Compound, Case, Functional, Remark, "Adsorption energy, defined as E(adsorbate/surface) − E(surface) − E(free adsorbate) [eV]"
benzaldehyde adsorbed on amorphous HfO2 with 6.7 OH per nm², "adsorbed without dissociation, 0.84/nm²", r2SCAN+rVV10, "not checked against measurements; one small patch, and a learned potential made the glass", -1.41
BCl3 on clean Ru(0001), "adsorbed without dissociation, 0.99/nm²", RPA@PBEsol//r2SCAN+rVV10, "not checked against measurements; at best metastable, as a reacted form is lower in r2SCAN+rVV10", -1.31